| Compound | Symmetry | Theory | Long-wavelength refractive index (mean over directions) | Birefringence (extraordinary less ordinary index) |
|---|---|---|---|---|
| CaHgO₂ (calcium mercury oxide) | No. 194 | DFT-PBEsol | 2.068 | 0.321 |